First-principles data

formula; symmetry; theory; remark; result
Sc4Se3SCl4(100) surface; Cmm2; r2SCAN+D4; -; surface formation energy 0.7 J/m2
Pb2CdS2F2; P42/nmc; r2SCAN; -; "crystallographic density D_x 7.18 g/cm³; energy above the lowest-energy combination of other phases 55 meV atom⁻¹; cohesive energy 3.52 eV atom⁻¹"
cubic perovskite strontium zirconium oxide(100) surface; -; r2SCAN+rVV10; "about 1.3 eV more on a face of like energy; the crystal distorts in a learned potential"; "EA (semi-local DFT) 1.00 eV; semilocal ionization energy 4.91 eV"
YCuO2; P21/m; r2SCAN+U; -; volume 16 Å³ per atom